{"compound": "double perovskite LiLa2NbO6", "system": "under +4.5% shear between [001] and [010]", "method": "r2SCAN+rVV10", "energy relative to the unstrained cell [meV/atom]": 5.527, "shear stress [GPa]": 3.089}
{"compound": "bismuth tungstate (Bi2WO6)", "space_group": "Aea2, #41", "system": "uniaxial strain ∥ [010]: -0.75%", "method": "GGA-PBEsol", "energy relative to the unstrained cell [meV/atom]": 0.206, "uniaxial stress, positive in tension [GPa]": -0.641}
{"compound": "SrCu2SiS3Se", "space_group": "P1, #1", "system": "(001) biaxial strain, ε_∥ = +1.6%, ε_⊥ = 0", "method": "r²SCAN", "energy relative to the unstrained cell [meV/atom]": 4.911, "mean in-plane stress, positive in tension [GPa]": 2.244}
{"compound": "SnB2TiO6", "space_group": "R-3, #148", "system": "-0.8% (11-20) biaxial strain", "method": "GGA-PBEsol", "energy relative to the unstrained cell [meV/atom]": 0.990, "mean in-plane stress, positive in tension [GPa]": -1.815}
{"compound": "Pd4PtAg4", "space_group": "I4/mmm, #139", "system": "uniaxial strain ∥ [001]: +2%", "method": "EAM (force field)", "energy relative to the unstrained cell [meV/atom]": 1.336, "uniaxial stress, positive in tension [GPa]": 1.405}
{"compound": "Ba2CuO2F2", "space_group": "I4/mmm, #139", "system": "under +1.8% shear between [110] and [001]", "method": "SevenNet-l3i5 (machine-learned potential)", "energy relative to the unstrained cell [meV/atom]": 0.424, "shear stress [GPa]": 0.457}
{"compound": "Zr3Ti3Te4", "space_group": "Amm2, #38", "system": "uniaxial strain ∥ [100]: +2%", "method": "r2SCAN+D3(BJ)", "energy relative to the unstrained cell [meV/atom]": 5.387, "uniaxial stress, positive in tension [GPa]": 3.537}
{"compound": "BeO", "space_group": "P42/mnm", "system": "-2% uniaxial strain along [110]", "method": "PET-MAD-S 1.6 (machine-learned potential)", "energy relative to the unstrained cell [meV/atom]": 3.091, "uniaxial stress, positive in tension [GPa]": -6.979}
{"compound": "Ga2AlBP4", "space_group": "R3m, #160", "system": "-0.75% (11-20) biaxial strain", "method": "PET-OMat-S (machine-learned potential)", "energy relative to the unstrained cell [meV/atom]": 1.326, "mean in-plane stress, positive in tension [GPa]": -1.528}
{"compound": "LiSr2AgO4", "space_group": "P4/mmm", "system": "+1.5% uniaxial strain along [001]", "method": "AM05", "energy relative to the unstrained cell [meV/atom]": 1.544, "uniaxial stress, positive in tension [GPa]": 2.352}
{"compound": "GaCl", "space_group": "Cmcm", "system": "-0.8% uniaxial strain along [001]", "method": "PET-OMat-S+D3(BJ) (machine-learned potential)", "remark": "doubtful: it relaxed to a cell whose proportions differ from the given one's by over 8%", "energy relative to the unstrained cell [meV/atom]": 0.332, "uniaxial stress, positive in tension [GPa]": -0.442}
{"compound": "half-Heusler TiIrAs", "space_group": "F-43m, #216", "system": "-1% (001) biaxial strain", "method": "GGA-PBEsol", "energy relative to the unstrained cell [meV/atom]": 2.319, "mean in-plane stress, positive in tension [GPa]": -2.154}